Computed values

At the r2SCAN with HSE06 band edges level, Co replacing Ge in orthorhombic CaGe₂O₅ (site 4e at 0 0 0.25, in the growth that favours it most) shows a formation energy with Fermi level at valence band top (charge +1) of -0.48 eV, a formation energy with Fermi level at valence band top (charge 0) of 0.68 eV, a formation energy with Fermi level at valence band top (charge -1) of 3.12 eV and a formation energy with Fermi level at valence band top (charge -2) of 7.64 eV.
According to r2SCAN with HSE06 band edges, a vacancy on the Ca sublattice in monoclinic Sr₂CaWO₆ (#14) has a transition level above valence band (-1/-2) of 1.38 eV and a transition level below conduction band (-1/-2) of 3.25 eV.